DFT results

formula, space group, method, result
Au₂InSr₂, "C2/c, monoclinic", DFT-r2SCAN, mean Bader charge (Sr) 1.36 e; mean Bader charge (Au) -1.19 e; mean Bader charge (In) -0.34 e
Ta4FeC2, Cmcm, DFT-r2SCAN, energy of formation -0.49 eV/atom
Ga₂LaPd₅, "Immm, orthorhombic", DFT-r2SCAN, reflectance (450 nm) 59 %; reflectance (550 nm) 59 %; reflectance (633 nm) 58 %; reflectance (650 nm) 58 %
HfNb4Sb4, I4/m, DFT-r2SCAN, states at the Fermi level 0.43 per eV per atom
Ca₂Cu₃Ga₄Mg, "P4̄m2, tetragonal", DFT-r2SCAN, volume 18.4 Å³/atom
AsKMg₄P₂, "P4/mmm, tetragonal", DFT-r2SCAN, distance to the next valence band 0.21 eV
Cs₃S₆TmY₂, "C2/m, monoclinic", r2SCAN+rVV10 shifted to the HSE06 gap, refractive index at long wavelengths 2.17; electronic permittivity 4.70; refractive index at 589 nm 2.26; birefringence at long wavelengths 0.047; birefringence at 589 nm 0.059; Abbe number 16
CdHg₂Th, "Fm3̄m, cubic", DFT-r2SCAN, states at the Fermi level per eV per atom of its element (Th 6d) 0.59; states at the Fermi level per eV per atom of its element (Th 5f) 0.36; states at the Fermi level per eV per atom of its element (Hg 5d) 0.016; states at the Fermi level per eV per atom of its element (Cd 4d) 0.006